| compound | space group | method | remark | enthalpy of formation [eV/atom] |
|---|---|---|---|---|
| In6PN2Sb3 | Cm | DFT-HSE06 | - | 0.20 |
| Co3GaC | Pm-3m | SOGGA | - | -0.20 |
| CoPtPdNi | P2/m | DFT-PBEsol | - | 0.03 |
| Sc2Ru4GaSn | P4/mmm | vdW-DF2 | - | -0.39 |
| YSe | P63mc | DFT-r2SCAN | - | -1.50 |
| SrLi4Ge3 | P4/mmm | DFT-PBEsol | - | -0.31 |
| SrMoS4 | I41/amd | DFT-r2SCAN | - | -1.17 |
| RbTaI6 | R-3m | DFT-PBEsol | doubtful: it relaxed to a cell whose proportions differ from the given one's by over 8% | -0.92 |
| SnPb2STe2 | C2/c | DFT-r2SCAN | - | -0.44 |
| FeSeO4 | Cmcm | DFT-PBEsol | not the ground state; doubtful | -0.91 |
| Be8HfTa3 | Fmmm | DFT-PBEsol | - | -0.18 |
| ordered In0.5Al1.5NAs | Cmm2 | BEEF-vdW | - | -0.38 |